Within Boltzmann equation in r²SCAN, ZnInAsS (R3m) is found to have a share of the lattice thermal conductivity that is tunnelling between modes at 300 K by the Boltzmann equation in r2SCAN of 1.38 %, a ratio of the best direction's lattice thermal conductivity to the worst's at 300 K by the Boltzmann equation in r2SCAN of 1.06, a lattice thermal conductivity in its worst direction at 300 K by the Boltzmann equation in r2SCAN of 7.17 W/(m K), a mean width of the phonons, as a share of their frequency, at 300 K by the Boltzmann equation in r2SCAN of 3.66 % and a mean lattice thermal conductivity at 300 K by the Boltzmann equation in r2SCAN of 7.32 W/(m K). orthorhombic Cu₂ZnSiS₄ was studied in r²SCAN+rVV10, where its formation energy equals -0.68 eV per atom.